{"compound": "HfAl", "space_group": "Cmcm", "system": "aluminum vacancy", "method": "RPBE + dilute-defect thermodynamics", "remark": "not checked against measurements", "effective energy of formation of the defect at low temperature, stoichiometric crystal [eV]": 2.02}
{"compound": "NiSi", "space_group": "Pnma", "system": "silicon-on-nickel antisite", "method": "r2SCAN + dilute-defect thermodynamics", "remark": "not checked against measurements", "effective energy of formation of the defect at low temperature, stoichiometric crystal [eV]": 2.49}